Simulation summary

HSE run on unsaturated bond on a Ge atom bonded to three other Ge atoms, close to the interface of Al₂O₃ on Ge(001), 0.6 Å into the Ge from interface 2, the lower (001) face of Ge against Al2O3, total charge +1, reaction: Ge-H + H on an anion → bare Ge + H2 (remark: one path at one site in one model; the end was held apart, and is no minimum; the path dips below its start; the reactants have a lower arrangement; not checked against measurements) finished: ΔE = E_final − E_initial = 2.11 eV
HSE run on an O vacancy near the interface of amorphous SiO2 on amorphous InGaZnO4, 5.5 Å into the amorphous SiO2 from interface 1, total charge +1, reaction: among the atoms of Si-H-Si, a step that breaks O-Si and Si-H and forms In-O, O-H and Si-Si (remark: one path at one site in one model; not checked against measurements) finished: ΔE = E_final − E_initial = 1.48 eV
HISS run on three-Ga-backed N dangling-bond trap near SiO₂ on polar-face GaN, 0.8 Å into the GaN from interface 2, the N face, (000-1), of GaN against SiO2, total charge 0, reaction: N• + H2 → N-H + H (remark: one path at one site in one model; not checked against measurements) finished: ΔE = E_final − E_initial = -0.49 eV
r²SCAN run on (Ga2Al)≡N• dangling bond near the Si₃N₄/polar Al₀.₂₅Ga₀.₇₅N interfaces, 1.0 Å into the Al0.25Ga0.75N from interface 2, the N face, (000-1), of Al0.25Ga0.75N against Si3N4, total charge 0, reaction: N• + H2 → N-H + H (remark: one path at one site in one model; the bonds that change differ from those named; the released atom ends up bonded, not free; an end point may not be fully relaxed; the path dips below its start; the path dips below its end; not checked against measurements) finished: ΔE = E_final − E_initial = -0.27 eV
r²SCAN+rVV10 run on normal Si–Si bond in the vicinity of the Si₀.₅Ge₀.₅(001)/SiO₂ interface (Si₀.₅Ge₀.₅ at the in-plane lattice constant of Si), 1.6 Å into the Si0.5Ge0.5 from interface 1, total charge 0, reaction: among the atoms of Si-Si + H2O, a step that breaks Si-Si and O-H and forms Si-O, Si-H and Si-O (remark: one path at one site in one model; not checked against measurements) finished: ΔE = E_final − E_initial = 0.27 eV
RPBE run on regular Hf–O bond near the interface between amorphous SiO₂ and amorphous HfO₂ on top of it, 2.1 Å into the amorphous HfO2 from interface 1, total charge 0, reaction: among the atoms of Hf-O + NH3, a step that breaks Hf-O, Hf-O, Hf-O, Hf-O, Hf-O, Hf-O, Hf-O and N-H and forms Hf-O, Hf-N, Hf-O and O-H (remark: one path at one site in one model; an end point may not be fully relaxed; not checked against measurements) finished: ΔE = E_final − E_initial = 2.53 eV
r²SCAN+rVV10 run on unsaturated bond on a Ge atom bonded to three other Ge atoms, close to the interface of SiO₂ on Ge(001), 1.1 Å into the Ge from interface 2, total charge 0, reaction: Ge• + H2 → Ge-H + H (remark: one path at one site in one model; the end was held apart, and is no minimum; not checked against measurements) finished: ΔE = E_final − E_initial = 1.51 eV
r²SCAN+rVV10 run on regular Al–O bond near the interface between amorphous In₃GaZn₂O₈ and amorphous Al₂O₃ on top of it, 0.0 Å into the amorphous Al2O3 from interface 1, total charge 0, reaction: among the atoms of Al-O + H2, a step that breaks In-O, In-O, Zn-O, O-Al, O-Al, Al-O and H-H and forms Ga-H, Ga-O, In-H, Zn-O, Zn-O, O-Al, O-H and Al-O (remark: one path at one site in one model; may include a change elsewhere in the stack; not checked against measurements) finished: ΔE = E_final − E_initial = 0.35 eV
HISS run on trivalent Ge center back-bonded to two Ge atoms and one O atom near the Ge(001)/GeO₂ interface, 0.9 Å into the Ge from interface 1, total charge 0, reaction: Ge-H + H′2 → Ge-H′ + HH′ (remark: one path at one site in one model; an end point may not be fully relaxed; not checked against measurements) finished: ΔE = E_final − E_initial = -0.16 eV
HISS run on regular Si-O bond near the interface of nitrided SiO2 on Si(001), 0.9 Å into the amorphous SiO2 from interface 1, total charge 0, reaction: among the atoms of Si-O + H2, a step that breaks H-H and forms Si-H and O-H (remark: one path at one site in one model; not checked against measurements) finished: ΔE = E_final − E_initial = 2.38 eV
r²SCAN+rVV10 run on an O vacancy near the interface of HfO2 on Si(001), 0.3 Å into the amorphous HfO2 from interface 1, the upper (001) face of Si against HfO2, total charge 0, reaction: among the atoms of the O vacancy + H2, a step that breaks Si-H, Si-H and O-Hf and forms Si-H and Si-H (remark: one path at one site in one model; not checked against measurements) finished: ΔE = E_final − E_initial = 0.32 eV
HSE run on near-interface N-Si2 dangling bond in the Si₂N₂O/Si(001) system, 0.9 Å into the amorphous Si2N2O from interface 1, total charge +1, reaction: among the atoms of N-H + H on an anion, a step that breaks Si-H, Si-Si, Si-H and N-H and forms Si-Si, Si-N and H-H (remark: one path at one site in one model; an end point may not be fully relaxed; the path dips below its start; not checked against measurements) finished: ΔE = E_final − E_initial = 0.13 eV
RPBE run on As dangling bond (backed by one Al, one Ga and one In) near the interface of Al₂O₃ on As-terminated In₀.₅Ga₀.₅As(001), 1.0 Å into the In0.5Ga0.5As from interface 2, the lower As-terminated (001) face of In0.5Ga0.5As against Al2O3, total charge 0, reaction: As-H + H′2 → As-H′ + HH′ (remark: one path at one site in one model; an end point may not be fully relaxed; not checked against measurements) finished: ΔE = E_final − E_initial = 0.00 eV
r²SCAN run on V_O defect in the interface region of a-ZrO₂ on a-Al₂O₃, 1.9 Å into the amorphous Al2O3 from interface 1, total charge +1, reaction: H in the O vacancy → the vacancy + H on a nearby anion (remark: one path at one site in one model; the reactants have a lower arrangement; the products have a lower arrangement; not checked against measurements) finished: ΔE = E_final − E_initial = 1.12 eV
HISS run on V_O defect in the interface region of a-HfO₂ on a-InGa₃Zn₂O₈, 5.5 Å into the amorphous HfO2 from interface 2, total charge 0, reaction: the O vacancy + H2 → 2 H on its cations (remark: one path at one site in one model; the start was held apart, and is no minimum; the H2 is bound to the site; may include a change elsewhere in the stack; the path dips below its start; not checked against measurements) finished: ΔE = E_final − E_initial = -2.45 eV
HSE run on regular In–O bond near the interface between amorphous InGaZnO₄ and amorphous Al₂O₃ on top of it, 3.3 Å into the amorphous InGaZnO4 from interface 2, total charge 0, reaction: In-O + HF → In-F + H-O (remark: one path at one site in one model; the start was held apart, and is no minimum; the start is hardly a minimum; the path dips below its start; not checked against measurements) finished: ΔE = E_final − E_initial = -0.73 eV